Simulation summary

[LAK on r2SCAN geometries] a-InGaZnO (In:Ga:Zn = 1:4:1), Ga atom (bonded to 4 O; 3.63 Å from the defect) at an O vacancy holding two H (charge 0; as two H on metals; the missing O was bonded to 1 In, 1 Ga and 2 Zn; nearest metals Zn at 1.9 Å, Zn at 2.0 Å, In at 2.2 Å, Ga at 2.3 Å and Ga at 3.6 Å) (remark: such values missed their lab check; a learned potential made the glass; includes a lasting rearrangement of the glass): quadrupole coupling C_Q of ⁷¹Ga = 24.5 MHz
[HSE06 on r2SCAN geometries] a-InGaO (In:Ga = 1:5), Ga atom (bonded to 4 O; 2.55 Å from the defect) at interstitial H (charge +1; as a hydroxyl; nearest metals Ga at 2.4 Å, Ga at 2.5 Å, Ga at 2.6 Å, In at 2.8 Å and Ga at 2.8 Å) (remark: such values missed their lab check; a learned potential made the glass): quadrupole coupling C_Q of ⁷¹Ga = 17.2 MHz
[LAK on r2SCAN geometries] amorphous InGaZnO4 of low density (5.24 g/cm³), Ga atom (bonded to 5 O; 3.87 Å from the defect) at an O vacancy with one H 2.5 Å away (charge -1; as H on metal; the missing O was bonded to 2 In and 2 Zn; the metals nearest to the vacant site are In at 1.7 Å, Zn at 1.8 Å, In at 2.1 Å, Zn at 2.3 Å and Ga at 3.4 Å) (remark: such values missed their lab check; a learned potential made the glass; it may ionize in a larger cell; metals trap two of the electrons, and in HSE06 such forms are almost never as stable as charge +1): quadrupole coupling C_Q of ⁷¹Ga = -18.0 MHz
[r2SCAN meta-GGA] a-InGaO (In:Ga = 1:2), Ga atom (bonded to 4 O; 3.54 Å from the defect) at an O vacancy with one H 2.7 Å away (charge -1; as H on metal; the missing O was bonded to 1 In and 2 Ga; the metals nearest to the vacant site are Ga at 0.8 Å, In at 2.3 Å, Ga at 2.8 Å, Ga at 3.2 Å and Ga at 3.5 Å) (remark: such values missed their lab check; a learned potential made the glass; metals trap two of the electrons, and in HSE06 such forms are almost never as stable as charge +1): quadrupole coupling C_Q of ⁷¹Ga = 26.9 MHz, field-gradient asymmetry η = 0.61
[r2SCAN meta-GGA] a-GaZnO (Ga:Zn = 1:5), Ga atom (bonded to 4 O; 3.78 Å from the defect) at an O vacancy with one H 2.3 Å away (charge -1; as H on metal; the missing O was bonded to 1 Ga and 3 Zn; the metals nearest to the vacant site are Zn at 1.3 Å, Ga at 1.5 Å, Zn at 2.0 Å, Zn at 2.4 Å and Zn at 3.5 Å) (remark: such values missed their lab check; a learned potential made the glass; metals trap two of the electrons, and in HSE06 such forms are almost never as stable as charge +1; the sign means little, as η is near 1): quadrupole coupling C_Q of ⁷¹Ga = -13.6 MHz, field-gradient asymmetry η = 0.92
[HSE06 on r2SCAN geometries] amorphous In-Ga-Zn oxide (In:Ga:Zn = 2:3:1), Ga atom (bonded to 4 O; 3.94 Å from the defect) at an O vacancy (charge +2; the missing O was bonded to 2 Ga and 1 Zn; nearest metals Ga at 2.0 Å, Zn at 2.1 Å, Zn at 2.7 Å, Ga at 3.2 Å and Ga at 3.2 Å) (remark: such values missed their lab check; a learned potential made the glass; includes a lasting rearrangement of the glass): quadrupole coupling C_Q of ⁷¹Ga = 16.3 MHz
[LAK on r2SCAN geometries] amorphous Ga-Zn oxide (Ga:Zn = 2:1), Ga atom (bonded to 4 O at 1.80 to 1.93 Å) (the higher in coupling of 2 such), defect-free, quenched sample 5 (remark: such values missed their lab check; a learned potential made the glass): quadrupole coupling C_Q of ⁷¹Ga = -12.2 MHz
[HSE06 on r2SCAN geometries] a-GaZnO (Ga:Zn = 5:1), Ga atom (bonded to 4 O; 2.93 Å from the defect) at an O vacancy holding one H (charge +1; as H on metal; the missing O was bonded to 3 Ga; nearest metals Ga at 1.6 Å, Ga at 2.0 Å, Ga at 3.0 Å, Ga at 3.1 Å and Zn at 3.3 Å) (remark: such values missed their lab check; a learned potential made the glass; includes a lasting rearrangement of the glass): quadrupole coupling C_Q of ⁷¹Ga = -18.5 MHz
[r2SCAN meta-GGA] amorphous Ga-Zn oxide (Ga:Zn = 1:1), Ga atom (with a share of the trapped electrons; neighbours O at 1.83, 1.99 and 1.99 Å; nearest metal Zn at 2.52 Å; 3.05 Å from the defect) at interstitial H (charge -1; as a hydroxyl; nearest metals Zn at 2.3 Å, Zn at 2.5 Å, Zn at 2.6 Å, Zn at 2.6 Å and Ga at 2.8 Å) (remark: such values missed their lab check; a learned potential made the glass; metals trap two of the electrons): quadrupole coupling C_Q of ⁷¹Ga = -26.0 MHz, field-gradient asymmetry η = 0.38
[LAK on r2SCAN geometries] Ga2O3 (amorphous), Ga atom (bonded to 5 O at 1.88 to 2.02 Å), defect-free, quenched sample 8 (remark: such values missed their lab check; a learned potential made the glass; the sign means little, as η is near 1): quadrupole coupling C_Q of ⁷¹Ga = 12.5 MHz
[HSE06 on r2SCAN geometries] a-InGaZnO (In:Ga:Zn = 5:1:6), Ga atom (bonded to 4 O; 2.77 Å from the defect) at interstitial H (charge -1; as a hydroxyl; nearest metals Zn at 2.6 Å, In at 2.7 Å, Ga at 2.8 Å, In at 2.9 Å and In at 2.9 Å) (remark: such values missed their lab check; a learned potential made the glass; it may ionize in a larger cell; metals trap two of the electrons, and in HSE06 such forms are almost never as stable as charge +1): quadrupole coupling C_Q of ⁷¹Ga = 14.3 MHz
[r2SCAN meta-GGA] amorphous In-Ga-Zn oxide (In:Ga:Zn = 1:3:2), Ga atom (bonded to 4 O; 3.78 Å from the defect) at interstitial H (charge -1; as H on metal; nearest metals In at 1.9 Å, Ga at 1.9 Å, Zn at 2.0 Å, Ga at 3.1 Å and Ga at 3.3 Å) (remark: such values missed their lab check; a learned potential made the glass; usually not the lowest form at this charge): quadrupole coupling C_Q of ⁷¹Ga = -22.7 MHz, field-gradient asymmetry η = 0.66
[r2SCAN meta-GGA] amorphous In-Ga oxide (In:Ga = 1:1), Ga atom (bonded to 4 O; 2.62 Å from the defect) at an O vacancy with one H 2.5 Å away (charge -1; as H on metal; the missing O was bonded to 3 In; the metals nearest to the vacant site are In at 1.6 Å, In at 1.9 Å, In at 2.2 Å, Ga at 3.2 Å and In at 3.5 Å) (remark: such values missed their lab check; a learned potential made the glass; metals trap two of the electrons, and in HSE06 such forms are almost never as stable as charge +1): quadrupole coupling C_Q of ⁷¹Ga = 19.7 MHz, field-gradient asymmetry η = 0.81